First-principles data

compound  symmetry  theory  mean electron mass [electron masses]
Cs2KIn3F12  No. 166  r2SCAN  0.61
CsBaHgF6  No. 74  r2SCAN  22.00
AgAsO2  No. 5  r2SCAN  1.50
C14H18ClNO3  No. 2  r2SCAN+rVV10  11.00